First-principles data

Al3Cu4Ga4Zn (P-43m, No. 215); r2SCAN; spectral width of the hyperbolic region 0.00 eV; chroma √(a*² + b*²) 18; L* colour parameter 75; a* value 11; CIELAB yellow-blue coordinate b* -15; plasma energy (minimum over polarisation directions) 7.93 eV